{"formula": "AgSeF5", "sg": "#9", "case": "neutral Se-on-Ag antisite, 28-atom cell", "xc": "PBEsol", "mean outward relaxation of the nearest neighbours around the defect [angstrom]": 0.203, "maximum change in position of a host atom [angstrom]": 0.379}
{"formula": "TiSn4S5Se5", "case": "neutral Se vacancy defect (site 4 of 5) in a sheet, 30-atom cell, from the pure elements", "xc": "PBEsol", "remark": "doubtful: it relaxed to a cell whose proportions differ from the given one's by over 8%", "formation enthalpy [eV]": 1.19}
{"formula": "cesium rubidium yttrium selenide (CsRbY2Se4)", "sg": "#187", "case": "(11-20) surface plane, 8.4 Å film", "xc": "mBEEF", "theoretical minimum direct band gap [eV]": 2.738}
{"formula": "Hg3STe2(010) surface", "sg": "#36", "case": "7.7 Å film", "xc": "PBEsol", "theoretical minimum direct band gap [eV]": 0.706}
{"formula": "Ga2NP", "sg": "Cm", "case": "(010) surface, 3.5 Å film", "xc": "PET-MAD-S 1.6 (machine-learned potential)", "surface energy [J/m^2]": 0.47}
{"formula": "magnesium zinc oxide (Mg3ZnO4)", "sg": "#160", "case": "N replacing O (site 1 of 8), 4.17% N", "xc": "MS-PBEl", "total magnetic moment per cell [μ_B]": 1, "maximum local spin moment [μ_B]": 0.386}
{"formula": "cerium nickel boride (CeNi4B)", "sg": "#191", "case": "neutral B vacancy defect, 36-atom cell, from the pure elements", "xc": "HSE06", "remark": "doubtful: it includes the strain energy of another functional's geometry", "formation enthalpy [eV]": 1.01}
{"formula": "Ta-W-Mo compound Ta3W2Mo3", "sg": "#166", "xc": "HSE06", "DOS near EF (about ±0.4 eV) [states/eV per atom]": 0.468}